| Crystal | Case | Functional | Remark | Difference in gas-referenced transition-state energy between the covered and clean surfaces (covered − clean) [eV] |
|---|---|---|---|---|
| reaction Ru(CH2CHCH2)2(cod)* → Ru(CH2CHCH2)(cod)* + CH2CHCH2* on Ru(0001) precovered with 10.1 H per nm² | 1.59 nm² cell, cod: 1,5-cyclooctadiene | r²SCAN+rVV10//rev-vdW-DF2 | the same calculation in rev-vdW-DF2 missed its lab check on clean surfaces' barriers; the search may have missed a lower arrangement of the layer; the clean surface's value is doubtful | 0.50 |
| Rh(acac)(CO)2* → Rh(CH3C(O)CHC(CH2)O)(CO)2* + H* on Rh(111) with 11.4 preadsorbed Al atoms per nm² | 1.57 nm² cell, acac: acetylacetonate | RPBE//rev-vdW-DF2 | the layer has a lower arrangement that the search missed; the surface itself rearranges; the search may have missed a lower arrangement of the layer; it binds differently on the clean surface; further bonds break past the saddle | -0.75 |